DFT results

GGA-PBEsol predicts that vacancy-ordered double perovskite rubidium hexachloroplatinate(IV) in Fm-3m has a hole mass (harmonic mean over directions) of 2.587 m_e.

r²SCAN gives tetragonal PuIn$_{3}$ in P4/mmm, No. 123 (remark: not the ground state) a density of states within about 0.4 eV of the Fermi level of 0.910 states/eV per atom and a largest spin moment on one atom of 5.228 μB.

GGA-PBEsol predicts that KMg2BO3F2 in R32 has an electron effective mass of 0.59 electron masses.

HSE predicts that MgPbSnTe3 in P3m1 has a volume of 31.0 Å³ per atom.

HSE gives zinc blende VS a density of states within about 0.2 eV of the Fermi level of 0.305 states/eV per atom, a spin polarisation near the Fermi level of -30.34 % and a largest spin moment on one atom of 2.191 μB.

DFT-LDA gives tetragonal MgScTa in I4mm, No. 107 a density of states within about 0.2 eV of the Fermi level of 0.593 states/eV per atom and a mean Fermi velocity of 2.921 10⁵ m/s.

HSE gives tetragonal Fe$_{7}$InCN in P4/nmm, No. 129 a magnetic moment of 1.86 μB per atom.

HSE gives monoclinic Zr$_{6}$CN$_{4}$O in C2, No. 5 ((001)-plane biaxial strain: +3%, cell clamped out of plane) a density of states within about 0.4 eV of the Fermi level of 0.244 states/eV per atom, an energy relative to the unstrained cell of 37.32 meV/atom and a mean in-plane stress, positive in tension of 15.42 GPa.